Simulation summary

At the HSE06 level, Cl on O's site next to Y on Zr's site in monoclinic ZrO2 (P21/c) (charge -1, spin 1/2, on the O site with 3 Zr at a mean 2.09 Å, about C1 symmetry, nucleus: Zr with 7 O at 2.00 to 2.34 Å, 3.29 Å from the atom with the most spin) (remark: hardly checked against measurements for such a metal; much of the isotropic part may be the PAW potential's error; the isotropic part is numerically unsure by about 3 MHz; the orbital term is left out, and may be large; the isotropic part lacks core polarization) shows a ⁹¹Zr hyperfine interaction tensor eigenvalue closest to zero of 3.29 MHz, a ⁹¹Zr principal hyperfine coupling constant of intermediate magnitude of 4.35 MHz and a largest-magnitude principal value of the ⁹¹Zr hyperfine tensor of 5.36 MHz.